Calculated properties

Formula; System; Functional; Remark; Minimum bond distance r_min(O–Ta) [angstrom]; Longest O–Ta bond length [angstrom]; O–Hf(ads) bond length [angstrom]
am-Ta2O5 with a surface OH concentration of 4.7 per nm²; "surface O atom (bonded to 2 Ta, and to Hf of the adsorbate; 2.9 Å below the adsorbate-free surface's top heavy atom) beside intact adsorbed HfCl4, areal coverage of 0.79 per square nanometer"; r2SCAN+rVV10; "one small patch, and a learned potential made the glass; the surface is metastable, as it has a lower form"; 1.95; 2.12; 2.18